Computed values

At the RPBE on r2SCAN geometries level, Al-site Os in titanium trialuminide (TiAl₃) (space group I4/mmm, No. 139) (lowest-energy inequivalent site) (remark: not checked against measurements) shows a heat of solution of osmium (references: bulk Os and bulk Al) of 0.48 eV.

According to rev-vdW-DF2//r2SCAN+rVV10, the reaction N-H* + N-Al(NH2)2* → (N)2Al(NH2)* + NH3 (condensation; following N-H* + AlMe3 → N-AlMe2* + CH4 and then N-AlMe2* + NH3 → N-AlMe(NH2)* + CH4 and then N-AlMe(NH2)* + NH3 → N-Al(NH2)2* + CH4; the grafted Al is bonded to one N and one NH2 of the surface) on AlN(10-10), with one NH2 on each top Al and one H on each top N (0.93 nm² cell) (remark: not checked against measurements; may be largely strain) has an energy barrier of 0.53 eV and a reverse barrier from the adsorbed products of 0.24 eV.

At the LAK on r2SCAN geometries level, a Ga atom (bonded to 5 O; to 4 O without the defect; 2.47 Å from the defect) at an O vacancy (charge +2; the missing O was bonded to 2 Ga and 1 Zn; nearest metals Ga at 2.1 Å, Ga at 2.5 Å, Zn at 2.6 Å, Ga at 2.9 Å and Ga at 3.3 Å) in amorphous GaZnO_x (Ga/Zn = 5/1) (remark: such values missed their lab check; a learned potential made the glass; includes a lasting rearrangement of the glass) shows a ⁷¹Ga C_Q of 9.2 MHz.

At the RPBE on r2SCAN geometries level, vacancy-mediated migration of La in molybdenum mononitride (MoN) (space group Pnma, No. 62) (replacing molybdenum, paired with a molybdenum vacancy, with b < c < a) (remark: not checked against measurements; the perfect host can distort, which makes this less sure; a structure wasn't relaxed in its final electronic state) shows a binding energy of the solute–vacancy pair (positive values mean binding) of 1.52 eV.

At the RPBE on rescaled r2SCAN geometries level, one He atom captured by the Al monovacancy in Ti₂AlC (space group P6₃/mmc, No. 194) (3 Ti neighboring He, counting the cost of forming the Al vacancy, chemical potentials from gas-phase He and elemental Al) (remark: not checked against measurements) shows an energy of solution ΔE_sol (ZPE not included) of 3.57 eV and a heat of solution with the ZPE correction calculated in r2SCAN of 3.62 eV.

At the harmonic transition-state theory on rev-vdW-DF2 level, Al(CH₃CH(CH₂)CH₃)2 → Al(CH₃CH(CH₂)CH₃) + CH₃CH(CH₂)CH₃ (all species adsorbed, RuAl(110), Al/Ru termination) (remark: this method missed its lab check on barriers) shows a log10 k_fwd (s⁻¹) at 200 °C of 10.6, a log10 k_fwd (s⁻¹) at 300 °C of 10.9, a log10 k_fwd (s⁻¹) at 400 °C of 11.1 and a log10(k_rev/s⁻¹) at 300 °C, per site at unit coverages of 7.8.

At the rev-vdW-DF2 level, an ordered monolayer of the carboxylic acid C13H10O2 (R-COOH → RCOO* + ½ H2, R = biphenyl-4-yl) on Ta(110) (clean surface) (remark: this kind of calculation missed its lab check; at one density or more, a carboxylate has bent over, and binds through its carbon too) shows a most stable coverage by energy per molecule (among 3.72, 4.35 and 5.21) of 3.72 molecules/nm².

At the r2SCAN with a full core hole level, an O atom (neighbours Ga at 1.83 Å (which has 5 O), In at 2.07 Å (5 O), In at 2.13 Å (6 O)) in a-In–Ga–Zn–O with cation ratio In:Ga:Zn = 3:2:1 (quenched structure 7, no defects, broadening of 1 eV, energy axis shifted so the ZnO peak matches experiment) (remark: not checked against measurements; a learned potential made the glass) shows a maximum cross-section σ_max of the 1st of 3 O K-edge absorption peaks of 0.77 Mb, a maximum cross-section σ_max of O K-edge absorption peak 2 of 3 of 0.84 Mb and an O K-edge absorption cross section at the 3rd of 3 peaks of 0.45 Mb.